NaSrCaAu2 (P42/mnm) | r2SCAN meta-GGA | r2SCAN square-wire resistivity ρ (w = 8 nm, T = 300 K): 50.4 μΩ cm
La2O2Te3I2 (P-3m1) | r²SCAN+rVV10 | theoretical density: 5.87 g/cm^3 | E_compound − E_competing phases: 127 meV atom⁻¹ | cohesion energy: 4.67 eV atom⁻¹